Computed values

With PBEsol, we obtain for a neutral silicon-on-tin antisite defect (SiSn) in Sn2GeSiO8 (P2/m, monoclinic) (48-atom cell, from the pure elements) an E_f of -2.67 eV.
With r²SCAN+SOC, we obtain for a neutral missing zinc atom (VZn) (site 1 of 3) in Ba2Zn4InGe3 (P-4m2, tetragonal) (30-atom cell, from the pure elements) (remark: doubtful: it includes the strain energy of another functional's geometry) an E_f of 0.92 eV.